Simulation summary

Task: estimate the r2SCAN result for Ca7CdO8 (P4/mmm).
Answer: density 3.96 g/cc, energy relative to competing phases 1 meV/atom and cohesive energy 5.38 eV/atom

Task: estimate the r²SCAN+rVV10 result for Ta2WMo2O14 (Pmn2_1, No. 31).
Answer: density 6.06 g/cc, energy relative to competing phases 25 meV/atom and cohesive energy 6.55 eV/atom

Task: estimate the r²SCAN+rVV10 result for Hg5Cd5Te2S8 (Pmc2_1, No. 26).
Answer: density 6.41 g/cc, energy relative to competing phases 31 meV/atom and cohesive energy 2.47 eV/atom

Q: What does r2SCAN give for Nd6O7Se2 (P-3m1, No. 164)?
A: The density is 6.94 g/cc and the energy relative to competing phases is 11 meV/atom.

Task: estimate the r2SCAN result for Lu9V6C14 (C2/m, No. 12).
Answer: density 9.44 g/cc, energy relative to competing phases 10 meV/atom, cohesive energy 6.55 eV/atom and electronic DOS g(EF) 0.33 per eV per atom

Q: What does r2SCAN give for Mn3FeOs4 (P4/mmm)?
A: The density is 15.39 g/cc, the energy relative to competing phases is 66 meV/atom, the cohesive energy is 5.83 eV/atom and the electronic DOS g(EF) is 0.79 per eV per atom.

Q: What does r2SCAN give for Tl2Ba21F48 (Cmmm, No. 65)?
A: The density is 5.04 g/cc, the energy relative to competing phases is 39 meV/atom and the cohesive energy is 5.17 eV/atom.

Task: estimate the r2SCAN result for Rb4Sc15S21 (Cm, No. 8).
Answer: density 3.12 g/cc, energy relative to competing phases 38 meV/atom, cohesive energy 5.22 eV/atom and electronic DOS g(EF) 0.29 per eV per atom

Q: What does r²SCAN+rVV10 give for Co2AuSe4 (Fd-3m, No. 227)?
A: The density is 8.03 g/cc, the energy relative to competing phases is 38 meV/atom, the cohesive energy is 3.79 eV/atom and the electronic DOS g(EF) is 0.40 per eV per atom.

Task: estimate the r2SCAN result for Tl2Cr2O7 (R3m, No. 160).
Answer: density 8.30 g/cc, energy relative to competing phases 143 meV/atom, cohesive energy 4.31 eV/atom and electronic DOS g(EF) 0.26 per eV per atom
Experimentally, Tl2Cr2O7 (phase not stated) has a density of 5.572 g/cm³ (293 K).

Q: What does r2SCAN give for Co2NiBeSi4 (R-3m, No. 166)?
A: The density is 5.32 g/cc, the energy relative to competing phases is 32 meV/atom, the cohesive energy is 4.98 eV/atom and the electronic DOS g(EF) is 0.30 per eV per atom.

Task: estimate the r2SCAN result for LiBa2WO6 (Fm-3m, No. 225).
Answer: density 6.80 g/cc, energy relative to competing phases 74 meV/atom, cohesive energy 5.69 eV/atom and electronic DOS g(EF) 0.53 per eV per atom

Q: What does r2SCAN give for Zr3O (P6_3/mmc, No. 194)?
A: The density is 6.65 g/cc, the energy relative to competing phases is 163 meV/atom, the cohesive energy is 6.34 eV/atom and the electronic DOS g(EF) is 0.85 per eV per atom.

Task: estimate the r2SCAN result for AlRuSi14N32 (P1, No. 1).
Answer: density 4.47 g/cc, energy relative to competing phases 442 meV/atom and cohesive energy 5.26 eV/atom

Task: estimate the r2SCAN result for Cs4SnSe4 (P-43n) (no spin).
Answer: density 4.10 g/cc and cohesive energy 3.04 eV/atom

Task: estimate the r²SCANh result for Ba24UMo7O48 (P-1, No. 2).
Answer: density 6.09 g/cc and energy relative to competing phases 23 meV/atom

Task: estimate the r²SCAN+rVV10 result for CsC8Te (P-1).
Answer: density 3.41 g/cc, energy relative to competing phases 39 meV/atom, cohesive energy 6.68 eV/atom and electronic DOS g(EF) 0.08 per eV per atom

Task: estimate the r2SCAN result for Co6GeSi (R-3m, No. 166).
Answer: density 8.60 g/cc, energy relative to competing phases 19 meV/atom, cohesive energy 4.74 eV/atom and electronic DOS g(EF) 0.73 per eV per atom

Task: estimate the r2SCAN result for Nb4VSi3 (I4/mcm).
Answer: density 6.87 g/cc, energy relative to competing phases 10 meV/atom, cohesive energy 6.26 eV/atom and electronic DOS g(EF) 0.41 per eV per atom

Task: estimate the r2SCAN result for Zr25Te48 (P-31m, No. 162).
Answer: density 6.04 g/cc, energy relative to competing phases 15 meV/atom, cohesive energy 4.49 eV/atom and electronic DOS g(EF) 0.31 per eV per atom

Task: estimate the r2SCAN result for Lu7AgGe4O20 (C2/c).
Answer: density 7.56 g/cc, energy relative to competing phases 56 meV/atom and cohesive energy 6.11 eV/atom

Q: What does r²SCAN+rVV10 give for Ir4Si3As2Te3 (C2, No. 5)?
A: The density is 10.17 g/cc, the energy relative to competing phases is 40 meV/atom and the cohesive energy is 5.39 eV/atom.

Q: What does r2SCAN give for Fe2Si (P-3m1, No. 164)?
A: The density is 7.33 g/cc, the energy relative to competing phases is 18 meV/atom, the cohesive energy is 4.87 eV/atom and the electronic DOS g(EF) is 0.27 per eV per atom.
Experiment gives Fe2Si (phase not stated) a density of 7 g/cm³.

Q: What does r²SCAN+rVV10 give for CsHf4Ti2Si10Te2 (P-4m2, No. 115)?
A: The density is 7.01 g/cc, the energy relative to competing phases is 37 meV/atom, the cohesive energy is 5.45 eV/atom and the electronic DOS g(EF) is 0.26 per eV per atom.